Calculated properties

Compound, Symmetry, Case, Method, Remark, Result
ScFeGe, P4/nmm, "Cr_Fe defect, 1 of 8 replaced", r2SCAN meta-GGA, doubtful, ΔE_sub 0.47 eV
In2Ga3AlSb6, Pm, "neutral Sb_i defect, pure-element reservoirs, 24-atom supercell", SCAN+rVV10, doubtful: it includes the strain energy of another functional's geometry, E_form 2.74 eV
ordered In0.4Al0.6P0.6Sb0.4, R3m, "(11-20) facet, slab thickness = 8.3 Å", r2SCAN meta-GGA, -, surface energy 0.52 J/m2
ZrMnRh2, Fm-3m, "(110) facet, slab thickness = 8.9 Å", r2SCAN meta-GGA, doubtful: it includes the strain energy of another functional's geometry, surface energy 1.88 J/m2
BaAg2SnS2Se2, C2, -, vdW-DF-C09, -, harmonic average of the effective mass of holes over crystal directions 0.415 mₑ
GeS, -, "In_Ge defect in a sheet, 1 of 16 replaced", HISS, doubtful, ionization potential (IP) 6.83 eV
ordered Y2Si0.5Ge0.5S, I-4m2, "(100) facet, slab thickness = 5.6 Å", DFT (PBEsol), -, work function φ 3.57 eV
Cs2LiIrBr6, P-3m1, "Se_Br defect, 1 of 18 replaced", r2SCAN meta-GGA, -, total spin magnetic moment of the cell 1 μ_B; largest local magnetic moment (spin contribution) 0.400 μ_B